Calculated properties

hybrid DFT (HSE06) gives a (1 1 1) slab of cubic Nb<sub>2</sub>Ru<sub>6</sub>B (Fm-3m, No. 225) (18.2 Å film) a density of states within about 0.2 eV of the Fermi energy of 0.404 states/eV per atom.
DFT (r2SCAN) predicts that a (0 0 1) slab of tetragonal FeAlGe (P4/nmm, No. 129) (21.9 Å film) has a density of states within about 0.2 eV of the Fermi energy of 0.497 states/eV per atom.
DFT (r2SCAN) predicts that a (1 1 0) slab of cubic LaYAgCu (F-43m, No. 216) (5.1 Å film) has a density of states within about 0.2 eV of the Fermi energy of 1.200 states/eV per atom.
DFT (PBEsol) predicts that a (1 0 0) slab of triclinic Au<sub>3</sub>Ge<sub>2</sub> (P-1, No. 2) (9.8 Å film) has a density of states within about 0.2 eV of the Fermi energy of 0.390 states/eV per atom.